Computed values

crystal; space group; functional; mean distance from the Te site to its 6 nearest neighbours [Å]
PbCd2Te3; C2/c; r²SCAN; 3.119
Y3Sc3AsTe5; Cm, no. 8; r²SCAN; 3.067